Computed values

Task: estimate the DFT-r2SCAN result for orthorhombic ordered WAl₀.₅In₀.₅O₄ [Pmmm, orthorhombic].
Answer: energy of formation -2.17 eV/atom